Computed values

r2SCAN+rVV10 with HSE06 band edges + a hydrogenic model with r2SCAN's band mass predicts that a Li interstitial defect (Li_i) in AlSb (aluminum antimonide) [F-43m] (remark: a lower state may be missing; spin-orbit coupling matters here, and is left out) has a transition level above valence band (+1/0) of 1.72 eV and a transition level below conduction band (+1/0) of 0.03 eV.

hybrid DFT (HSE06) gives Pt on Si's site next to interstitial C in diamond cubic Si [Fd-3m] (net spin 0 μB at charge 0 and 1 μB at charge -1, in a metastable form at charge 0) (remark: the same atoms are lower as another defect) a transition level above valence band (0/-1) of 0.44 eV and a transition level below conduction band (0/-1) of 0.70 eV.

r2SCAN with HSE06 band edges gives B-site Pd (Pd_B) in c-boron nitride (remark: less sure for a partly filled d or f shell; a charge may not be stable; an unsure finite-size correction; the host's gap may be too narrow) a transition level above valence band (-2/-3) of 5.64 eV and a transition level below conduction band (-2/-3) of 0.15 eV.

hybrid DFT (HSE06) gives a neighbouring pair of O_Se substitutions in the same Se sublayer of a free-standing 2H-MoSe2 monolayer (remark: such values missed their lab check) a transition level above valence band (+1/0) of -0.30 eV, a transition level below conduction band (+1/0) of 2.28 eV and a transition level relative to the vacuum level (+1/0) of -6.02 eV.

r2SCAN+rVV10 with HSE06 band edges gives Pb-site Ga (Ga_Pb) in galena (lead sulfide) [Fm-3m] (remark: spin-orbit coupling matters here, and is left out; this method missed its lab check) a transition level above valence band (+1/-1) of 0.67 eV and a transition level below conduction band (+1/-1) of 0.14 eV.

DD-r2SCAN predicts that the Mg-vacancy pair (Mg_Al–V_Al) in wurtzite aluminum nitride [P63mc] (spin-polarized, total moment 3 μB at charge state -1 and 2 μB at charge state -2) (remark: the spin is unsure; the pair isn't bound at some charges) has a transition level above valence band (-1/-2) of 2.82 eV and a transition level below conduction band (-1/-2) of 3.83 eV.

hybrid DFT (HSE06) gives Al-site Pt (Pt_Al) in alpha-alumina (spin-polarized, total moment 0 μB at charge state +1 and 1 μB at charge state 0) a transition level above valence band (+1/0) of 4.09 eV and a transition level below conduction band (+1/0) of 4.02 eV.

HISS gives O-site C (C_O) in ordered Hf0.5Zr0.5O2 [Pc] (on the O sublattice with 2 Hf and 2 Zr neighbours, average bond length 2.19 Å, total magnetization 0 μB for q = +2 and 1 μB for q = +1, in a metastable structure at q = +2) (remark: one charge is never the lowest (negative U); this method missed its lab check) a transition level above valence band (+2/+1) of 3.29 eV and a transition level below conduction band (+2/+1) of 3.21 eV.

hybrid DFT (HSE06) predicts that MoS2 (2H, freestanding monolayer, 2% biaxial compression) with Ta in place of one Mo atom (remark: such values missed their lab check) has a transition level above valence band (0/-1) of 0.62 eV, a transition level below conduction band (0/-1) of 1.88 eV and a transition level relative to the vacuum level (0/-1) of -5.67 eV.

DD-RSH-CAM gives Ga-site Ni (Ni_Ga) in ordered Ga0.25Al0.75P [P-43m] (alloy with an ordered atomic arrangement) (remark: less sure for a partly filled d or f shell; this method missed its lab check) a transition level above valence band (0/-1) of 0.36 eV and a transition level below conduction band (0/-1) of 2.10 eV.

DFT (r2SCAN) gives the Mg-vacancy pair (Mg_Ga–V_Ga) in beta-gallium oxide (first Ga site 4-coordinate by O, mean 1.84 Å, second Ga site 6-coordinate by O, mean 2.00 Å, spin-only moments 2 μB (charge -2) and 1 μB (charge -3), charge -2 in a higher-lying local minimum) (remark: the pair isn't bound at some charges; an unsure charge correction; its two charges lie on unlike sites; this method missed its lab check) a transition level above valence band (-2/-3) of 1.12 eV and a transition level below conduction band (-2/-3) of 1.90 eV.

r2SCAN with HSE06 band edges gives Hf on Si's site in Si2CN4 [Aea2] (remark: spin-orbit coupling matters here, and is left out; less sure for a partly filled d or f shell; may be too deep; the carriers may be the host's own; a charge may not be stable; the host's gap may be too narrow) a transition level above valence band (0/-2) of 4.72 eV and a transition level below conduction band (0/-2) of 1.05 eV.

r2SCAN with HSE06 band edges + a hydrogenic model with r2SCAN's band mass predicts that P-site Se (Se_P) in cubic aluminum phosphide (remark: this method missed its lab check) has a transition level above valence band (+1/0) of 2.23 eV and a transition level below conduction band (+1/0) of 0.05 eV.

dielectric-dependent range-separated hybrid r2SCAN predicts that Pt-substitutional Fe in freestanding ML 1T-PtS2 (remark: such values missed their lab check) has a transition level above valence band (+1/0) of 0.46 eV, a transition level below conduction band (+1/0) of 2.70 eV, a transition level relative to the vacuum level (+1/0) of -6.81 eV, a transition level above valence band (0/-1) of 1.98 eV, a transition level below conduction band (0/-1) of 1.18 eV and a transition level relative to the vacuum level (0/-1) of -5.29 eV.

G₀W₀@r2SCAN + r2SCAN+rVV10 relaxation energies gives a Ni interstitial defect (Ni_i) in 2H-molybdenum ditelluride [P63/mmc] (remark: a lower state may be missing; less sure for a partly filled d or f shell; not converged with the cell's size; not checked against measurements) a transition level above valence band (+1/0) of 0.14 eV.

DD-RSH-CAM predicts that Al-site Li (Li_Al) in ordered In0.5Al0.5P [P-4m2] has a transition level above valence band (-1/-2) of 0.58 eV and a transition level below conduction band (-1/-2) of 1.79 eV.

DD-r2SCAN predicts that the N-O pair (N_Ge–O_i) in diamond-cubic germanium [Fd-3m] (spin-polarized, total moment 0 μB at charge state +1 and 1 μB at charge state 0) has a transition level above valence band (+1/0) of 0.13 eV and a transition level below conduction band (+1/0) of 0.58 eV.

r2SCAN with HSE06 band edges predicts that Si-site Cd (Cd_Si) in hafnon (hafnium silicate) (remark: an unsure finite-size correction; may be too deep; the host's gap may be too narrow) has a transition level above valence band (-2/-4) of 6.48 eV and a transition level below conduction band (-2/-4) of 0.77 eV.

DD-RSH-CAM gives Hf-site Fe (Fe_Hf) in monoclinic hafnium oxide [P21/c] (remark: less sure for a partly filled d or f shell; this method missed its lab check) a transition level above valence band (0/-1) of 1.52 eV, a transition level below conduction band (0/-1) of 5.32 eV, a transition level above valence band (-1/-2) of 4.58 eV and a transition level below conduction band (-1/-2) of 2.27 eV.

hybrid DFT (HSE06) predicts that the Sc-vacancy pair (Sc_Mg–V_Mg) in rock-salt magnesium oxide (lowest-energy configuration for each charge state) (remark: not checked against measurements) has a transition level above valence band (0/-1) of 0.74 eV, a pressure coefficient of the transition level's height above the valence band (0/-1) of 4 meV/GPa and a pressure coefficient of the transition level's depth below the conduction band (0/-1) of 61 meV/GPa.

hybrid DFT (HSE06) predicts that Ca adatom on a freestanding 2H-WSe2 monolayer (remark: such values missed their lab check) has a transition level above valence band (+2/+1) of 0.24 eV, a transition level below conduction band (+2/+1) of 1.84 eV, a transition level relative to the vacuum level (+2/+1) of -5.24 eV, a transition level above valence band (+1/0) of 1.48 eV, a transition level below conduction band (+1/0) of 0.59 eV and a transition level relative to the vacuum level (+1/0) of -3.99 eV.

dielectric-dependent range-separated hybrid r2SCAN gives F on S's site in free-standing monolayer SnS (puckered) (remark: the defect holds the carrier little better than the perfect sheet does; such values missed their lab check) a transition level above valence band (-1/-2) of 2.92 eV, a transition level below conduction band (-1/-2) of 0.17 eV and a transition level relative to the vacuum level (-1/-2) of -2.75 eV.

DD-PBE0 on r2SCAN geometries gives lanthanum interstitial in amorphous MgSiO3 (most stable site in each amorphous cell, cell-averaged) (remark: not checked against measurements; a learned potential made the glass; a charge between them is left out, as it didn't stay on the guest) a transition level above valence band (+3/+1) of 5.71 eV.

G₀W₀@r2SCAN + r2SCAN relaxation energies predicts that a Ru interstitial defect (Ru_i) in ordered AlSb0.125As0.875 [F-43m] (alloy with an ordered atomic arrangement) (remark: a lower state may be missing; less sure for a partly filled d or f shell; not converged with the cell's size; not checked against measurements) has a transition level above valence band (+2/+1) of 0.59 eV.

DD-RSH-CAM predicts that Sn-site B (B_Sn) in Zn2SnO4 (zinc orthostannate) [P4122] (remark: not converged with the cell's size; the carriers may be the host's own; a charge may not be stable; the host's gap may be too wide; this method missed its lab check) has a transition level above valence band (+3/+2) of 1.97 eV and a transition level below conduction band (+3/+2) of 2.81 eV.

HISS predicts that the Hf-Mg pair (Hf_Si–Mg_Si) in β-silicon nitride (spin-polarized, total moment 1 μB at charge state -1 and 0 μB at charge state -2) (remark: this method missed its lab check) has a transition level above valence band (-1/-2) of 2.02 eV and a transition level below conduction band (-1/-2) of 4.61 eV.

hybrid DFT (HSE06) predicts that Ce-site K (K_Ce) in cubic ceria (remark: r2SCAN misplaces the host's 4f levels; the host's gap may be too narrow) has a transition level above valence band (+1/-1) of 1.40 eV, a transition level below conduction band (+1/-1) of 2.23 eV, a transition level above valence band (-1/-3) of 1.49 eV and a transition level below conduction band (-1/-3) of 2.14 eV.

DD-RSH-CAM gives In-site Bi (Bi_In) in ordered In0.75Al0.25As [P-43m] (alloy with an ordered atomic arrangement) (remark: spin-orbit coupling matters here, and is left out) a transition level above valence band (+2/+1) of 0.36 eV, a transition level below conduction band (+2/+1) of 0.80 eV, a transition level above valence band (+1/0) of 0.79 eV and a transition level below conduction band (+1/0) of 0.36 eV.

DD-r2SCAN predicts that the Li-S pair (Li_Zn–S_O) in wurtzite zinc oxide (lowest-energy configuration for each charge state) (remark: its two charges lie on unlike sites or axes; not checked against measurements) has a transition level above valence band (+1/-1) of 1.29 eV, a pressure coefficient of the transition level's height above the valence band (+1/-1) of -10 meV/GPa and a pressure coefficient of the transition level's depth below the conduction band (+1/-1) of 25 meV/GPa.

HISS gives Ti-site Mo (Mo_Ti) in rutile (titanium dioxide) (total magnetic moment 2 μB for q = 0 and 3 μB for q = -1, metastable configuration at q = 0) (remark: depends on the cell's size; this method missed its lab check) a transition level above valence band (0/-1) of 3.24 eV and a transition level below conduction band (0/-1) of 0.91 eV.

DD-r2SCAN gives As on Ga's site in zinc-blende GaP [F-43m] (net spin 1 μB at charge +1 and 0 μB at charge 0) a transition level above valence band (+1/0) of 1.18 eV and a transition level below conduction band (+1/0) of 1.17 eV.

hybrid DFT (HSE06) predicts that I on As's site in luzonite Ga3AlAs4 [P-43m] (an ordered alloy) has a transition level above valence band (+2/0) of 1.44 eV and a transition level below conduction band (+2/0) of 0.23 eV.